Computed values

At the LAK ΔSCF on r2SCAN geometries level, an In atom (neighbours O at 2.02, 2.12, 2.18, 2.27, 2.28 and 2.30 Å; nearest metal In at 3.00 Å) in a-InGaZnO4 (cooling rate 270 K/ps) (quenched sample no. 3, free of defects) (remark: not checked against measurements; a learned potential made the glass) shows a XPS chemical shift ΔEb of the In 3d level relative to its mean in the defect-free film of -0.27 eV.

According to PBEsol ΔSCF on r2SCAN geometries, V_In in bixbyite diindium trioxide (charge -3, on the In site with 6 O at 2.18 Å, atom: In with 6 O at 2.08 to 2.31 Å, 3.3 Å from the defect) (remark: such values missed their lab check, which had only other elements) has an In 3d XPS chemical shift vs. the equivalent site in the defect-free crystal of -1.20 eV and an In 3d core-level binding energy shift relative to the average over In sites in the perfect crystal of -1.19 eV.